compound; theory; remark; log10(kf/s⁻¹) at 200 °C, per site at unit coverages; log10(kf/s⁻¹) at 300 °C, per site at unit coverages; log10(kf/s⁻¹) at 400 °C, per site at unit coverages; log10(k_rev/s⁻¹) at 300 °C, per site at unit coverages
reaction MoH* + H* → Mo* + H2* on Mo(110); harmonic transition-state theory on optB88-vdW//rev-vdW-DF2; "the same calculation in rev-vdW-DF2 missed its lab check on barriers; only an estimate, as no saddle converged"; 3.6; 5.5; 6.8; 12.0
surface reaction RuF5(ads) + H(ads) → RuF4(ads) + HF(ads) on Ru(0001); harmonic transition-state theory on RPBE//rev-vdW-DF2; "probably too high; only an estimate, as no saddle converged"; -2.5; 0.3; 2.3; 1.5